{"compound": "clean (0001) surface of ruthenium", "system": "Cl atom (in Cl2Mo; bonded to Mo, and to Ru of the surface; one of 2 alike) of the adsorbed product of the step MoCl3* → MoCl2* + Cl* (earlier: MoCl5 dissociates at its bond to Cl, then the fragment gives Cl to the face), adsorbate coverage of 0.99 per nm²", "method": "r2SCAN on r2SCAN+rVV10 geometries", "remark": "the product may have lower forms", "Q_Bader of Cl (ground state) [e]": -0.55, "Bader charge of Cl with the core hole (hole charge included) [e]": -0.03, "number of electrons gained by the adsorbate on core-hole formation from Bader analysis, which overestimates the charge transfer": 0.76, "range of initial-state Cl 2p3/2 core-level shifts among like atoms (max − min) [eV]": 0.11}
{"compound": "clean (111) surface of iridium", "system": "Cl atom (bonded to Ga, and to Ir of the surface; one of 2 alike) of intact adsorbed GaCl3, adsorbate coverage of 0.98 per nm²", "method": "r2SCAN on r2SCAN+rVV10 geometries", "remark": "at best metastable, as a reacted form is lower", "Q_Bader of Cl (ground state) [e]": -0.47, "Bader charge of Cl with the core hole (hole charge included) [e]": 0.01, "number of electrons gained by the adsorbate on core-hole formation from Bader analysis, which overestimates the charge transfer": 0.62}
{"compound": "clean (110)-oriented RuAl surface", "system": "Cl atom (bonded to Al and 2 Ru of the surface; one of 2 alike) of reacted WCl6 (split into Cl4W (on Al and Ru) and 2 × Cl (on Al and Ru)), adsorbate coverage of 1.00 per nm²", "method": "r2SCAN on r2SCAN+rVV10 geometries", "remark": "other products may be lower", "Q_Bader of Cl (ground state) [e]": -0.63, "Bader charge of Cl with the core hole (hole charge included) [e]": -0.10, "number of electrons gained by the adsorbate on core-hole formation from Bader analysis, which overestimates the charge transfer": 0.59, "range of initial-state Cl 2p3/2 core-level shifts among like atoms (max − min) [eV]": 0.08}
{"compound": "bare Si(100) p(2×2) surface with tilted dimers", "system": "Cl atom (bonded to Si of the surface; one of 2 alike) of intact adsorbed InCl3, adsorbate coverage of 0.85 per nm²", "method": "r2SCAN on r2SCAN+rVV10 geometries", "remark": "partly dissociated, with a bond stretched by over 18%; at best metastable, as a reacted form is lower", "Q_Bader of Cl (ground state) [e]": -0.74, "Bader charge of Cl with the core hole (hole charge included) [e]": -0.05, "number of electrons gained by the adsorbate on core-hole formation from Bader analysis, which overestimates the charge transfer": 0.29}